First-principles data

Crystal & Symmetry & System & Theory & Remark & Result \\
\hline
hexagonal VN & P$\bar{6}$m2, No. 187 & interstitial silicon atom & RPBE on r2SCAN geometries & not checked against measurements & heat of solution of Si from bulk silicon 7.79 eV \\
non-crystalline Sc$_{2}$O$_{3}$ & - & one Ar atom, guest in the most stable position of one cell, its centre 2.34 Å from the nearest atom of the empty glass, nearest guest–host pair Ar–Sc at 2.56 Å & PBE0-D3(BJ) on r2SCAN+rVV10 geometries & not checked against measurements; a learned potential made the glass & E$_{sol}$ (vs. free gas, < 0 if bound) 1.54 eV \\
single Sc impurity in porous organosilicate glass (SiCOH) with methyl groups numbering two-thirds of the Si atoms & - & charge state q = 0, lowest-energy site per supercell, averaged over supercells & HSE06 on r2SCAN geometries & not checked against measurements; the glass is a bond-switching model & solution energy relative to an isolated Sc atom -2.44 eV \\
hexagonal Ta$_{2}$AlC & P6$_{3}$/mmc, No. 194 & sodium at the aluminum position & r2SCAN meta-GGA & not checked against measurements & solution energy of Na relative to bulk Na and bulk Al 2.80 eV \\
cubic W & Pm$\bar{3}$n, No. 223 & titanium substitutional, energetically preferred site among the inequivalent ones & r2SCAN meta-GGA & not checked against measurements & heat of solution of Ti from bulk titanium -0.45 eV \\
hexagonal TaSi$_{2}$ & P6$_{2}$22, No. 180 & zirconium at the silicon position, element-rich limits at μ$_{i}$ = μ$_{i}$(pure element) or where a vacancy formation energy reaches zero, other compounds neglected & optB86b-vdW on r2SCAN geometries & not checked against measurements & solution energy of Zr under Ta-rich conditions, relative to bulk Zr 1.17 eV; solution energy of Zr under Si-rich conditions, relative to bulk Zr 1.85 eV \\
cubic HfC & Fm$\bar{3}$m, No. 225 & ruthenium at the carbon position, element-rich limits at μ$_{i}$ = μ$_{i}$(pure element) or where a vacancy formation energy reaches zero, other compounds neglected & PBEsol on r2SCAN geometries & not checked against measurements & solution energy of Ru under Hf-rich conditions, relative to bulk Ru 5.73 eV; solution energy of Ru under C-rich conditions, relative to bulk Ru 6.95 eV \\
trigonal Ni$_{2}$Al$_{3}$ & P$\bar{3}$m1, No. 164 & boron trapped by the nickel vacancy, B coordinated by 8 Al and 3 Ni, vacancy formation energy included, B referenced to α-rhombohedral boron and removed Ni to elemental Ni & PBEsol on rescaled r2SCAN geometries & not checked against measurements & solution energy without ZPE correction 2.50 eV \\
hexagonal NbSi$_{2}$ & P6$_{2}$22, No. 180 & hafnium at the niobium position, element-rich limits at μ$_{i}$ = μ$_{i}$(pure element) or where a vacancy formation energy reaches zero, other compounds neglected & RPBE on r2SCAN geometries & not checked against measurements & solution energy of Hf under Nb-rich conditions, relative to bulk Hf 0.23 eV; solution energy of Hf under Si-rich conditions, relative to bulk Hf -1.35 eV \\
orthorhombic RhSi & Pnma, No. 62 & cobalt at the silicon position & PBEsol on r2SCAN geometries & not checked against measurements & solution energy of Co relative to bulk Co and bulk Si 3.23 eV \\
an extra W atom in amorphous LaAlO3 & - & charge +6, Fermi level at mid-gap, mean over cells' lowest sites & PBEsol on r2SCAN geometries & not checked against measurements; a learned potential made the glass & insertion energy relative to bulk W 1.64 eV; solution energy relative to an isolated W atom -7.51 eV \\
hexagonal NbB$_{2}$ & P6/mmm, No. 191 & interstitial nickel atom & optB86b-vdW on r2SCAN geometries & not checked against measurements; it pushes an atom of B off its site & heat of solution of Ni from bulk nickel 4.54 eV \\